Simulation summary

When the 18 Zn atoms in amorphous In-Ga-Zn oxide (In:Ga:Zn = 1:2:1) (defect-free, quenched sample 8) is calculated with LAK on r2SCAN geometries (remark: such values missed their lab check; a learned potential made the glass), the average absolute nuclear quadrupole coupling constant C_Q of ⁶⁷Zn across all sites is 27.0 MHz, the magnitude of the ⁶⁷Zn quadrupole coupling constant C_Q averaged over the 14 atoms with 4 O nearest neighbors is 26.5 MHz and the magnitude of the ⁶⁷Zn quadrupole coupling constant C_Q averaged over the 3 atoms with 5 O nearest neighbors is 19.9 MHz.